Simulation summary

(CH₃)₂NNH₂ adsorbed on Mo(110) with a precoverage of 3.6 PF₃ nm⁻², slab area 1.12 × 10⁻¹⁴ cm² per cell | r2SCAN+rVV10//rev-vdW-DF2 (remark: the same calculation in rev-vdW-DF2 missed its lab check on clean surfaces) | chemisorption or physisorption energy (negative if bound) -2.40 eV | coverage-induced change in adsorption energy from the clean surface (positive if weaker) -0.43 eV
F* on Ir(100) | optB88-vdW//rev-vdW-DF2 (remark: the same calculation in rev-vdW-DF2 missed its lab check) | chemisorption or physisorption energy (negative if bound) -3.87 eV | formation energy relative to HF(g) and H$_2$(g) -0.07 eV
HfF$_3$(ads) on HfN(100) with Hf/N termination | r2SCAN+rVV10//rev-vdW-DF2 (remark: the same calculation in rev-vdW-DF2 missed its lab check) | chemisorption or physisorption energy (negative if bound) -4.19 eV | E$_{form}$ (ref. Hf(s), HF(g), H$_2$(g)) -7.53 eV
RuOF$_4$ on the (0001) surface of ruthenium precovered with 11.8 fluorine atoms per nm², 1.02 nm² surface supercell | r2SCAN+rVV10//rev-vdW-DF2 (remark: the same calculation in rev-vdW-DF2 missed its lab check on clean surfaces) | chemisorption or physisorption energy (negative if bound) -0.35 eV